{"formula": "KRhSn₃", "sg": "Pm-3m, cubic", "xc": "DFT-r2SCAN", "net magnetic moment [μB per atom]": 0.0}